| compound | symmetry | functional | volume [Å3/atom] |
|---|---|---|---|
| ZrIn₃CN₃ | Pm3̄m | PET-OMat-S (machine-learned potential) | 13.2 |
| ordered Si₀.₅Ge₀.₅C | P4/mmm | RPBE | 9.7 |
| In₂Ga₄As₃P₃ | Cm | DFT-PBEsol | 23.0 |
| Bi₂ScAlO₆ | R3 | DFT (LDA) | 11.9 |